First-principles data

Calculations on Nb substituting for Mo in MoNi2Si3 [R3m] (1 in 4) with DFT-PBEsol yield an energy of substitution of -0.87 eV.
With DFT-HSE06, we obtain for N_O (site 3 of 3) in monoclinic NaPb₂O₆I [P2₁/c] (site fraction 1/24) an energy of substitution of 4.80 eV.
With DFT-r2SCAN, we obtain for Pd substituting for Ir in RuIr3 [P63/mmc] (1 in 18) an energy of substitution of 0.54 eV.
Calculations on Sn-site vanadium in monoclinic Sn₂GeS₂Se₄ [C2/m] (site fraction 1/6) with HSE06+D3(BJ) (remark: doubtful: it includes the strain energy of another functional's geometry) yield an energy of substitution of -0.08 eV.
With DFT-PBEsol, we obtain for Te_P (next to 4 Al) in monoclinic In₂Al₃P₂As₃ [Cm] (site fraction 1/6) an energy of substitution of 1.05 eV.
With DFT-r2SCAN, we obtain for Sc substituting for Sr (7-fold site) in Sr4HgPb2 [R-3m] (1 in 16) an energy of substitution of 1.44 eV.
With MS1, we obtain for Sr_Cs in trigonal CsRb₃K₂As₂ [P3m1] (site fraction 1/4) (remark: doubtful: it includes the strain energy of another functional's geometry) an energy of substitution of -0.16 eV.
With DFT-r2SCAN, we obtain for F_B in CuAl2-type dichromium boride (site fraction 1/8) (remark: doubtful) an energy of substitution of 3.52 eV.
Calculations on Ga_Zn in monoclinic Rb₂ZnAsH [P2₁/m] (site fraction 1/6) with DFT-PBEsol yield an energy of substitution of 0.55 eV.
With DFT-r2SCAN, we obtain for Se substituting for Si (site 2 of 2) in 4H-SiC [P63mc] (1 in 16) an energy of substitution of 6.65 eV.
With optPBE-vdW, we obtain for Sn_As in monoclinic AsP₃ [Cm] (site fraction 1/12) an energy of substitution of 0.30 eV.
Calculations on Si substituting for As (site 2 of 2) in B5P2As2Sb [R3m] (1 in 6) with DFT-PBEsol yield an energy of substitution of 0.49 eV.
With DFT-r2SCAN, we obtain for Ca_Sr (6-fold site) in tetragonal tristrontium silicate [P4/ncc] (site fraction 1/12) an energy of substitution of -0.18 eV.
Calculations on Zn_Al in tetragonal SrTaIr₂Al [I-4m2] (site fraction 1/5) with DFT-HSE06 (remark: doubtful: it includes the strain energy of another functional's geometry) yield an energy of substitution of 1.13 eV.
With DFT-r2SCAN, we obtain for B_C (next to 3 Hf and 3 V) in trigonal Hf₂VC₃ [P-3m1] (site fraction 1/12) an energy of substitution of 0.63 eV.
With SevenNet-0 (machine-learned potential), we obtain for Sb_As (site 3 of 4) in monoclinic InGa₅N₂As₄ [Pm] (site fraction 1/8) an energy of substitution of 0.52 eV.
Calculations on Sn substituting for Ga (next to 1 In and 3 Se) in InGaSe2 [P-6m2] (1 in 12) with r2SCAN+D3(BJ) yield an energy of substitution of 1.41 eV.
Calculations on Ta_Zr (site 2 of 2) in D024 ZrPt₃ (site fraction 1/8) with WC (remark: doubtful: it includes the strain energy of another functional's geometry) yield an energy of substitution of 1.77 eV.
Calculations on Ir_Ti in 1T-titanium diselenide [P-3m1] (site fraction 1/9) with PET-OMat-S (machine-learned potential) (remark: doubtful: it includes the strain energy of another functional's geometry) yield an energy of substitution of 2.49 eV.
With DFT-PBEsol, we obtain for Ca_Mg in rhombohedral Mg₂ScNi₉ [R-3m] (site fraction 1/6) an energy of substitution of 0.21 eV.
Calculations on Hg substituting for Ag in YbAgSe2 [P212121] (1 in 8) with DFT-PBEsol (remark: doubtful: two programs disagree under PBEsol) yield an energy of substitution of -0.30 eV.
Calculations on Ge_Si (site 1 of 4) in trigonal TiSi₄TaC₆ [P3m1] (site fraction 1/16) with DFT-PBEsol yield an energy of substitution of 1.23 eV.
Calculations on As_Ti in titanium dioxide-II (site fraction 1/8) with DFT-r2SCAN yield an energy of substitution of 7.18 eV.
With r2SCAN+SOC, we obtain for Sb_Si (4-fold site) in tetragonal Ca₂MgCu₄Si₃ [P-4m2] (site fraction 1/12) an energy of substitution of -0.55 eV.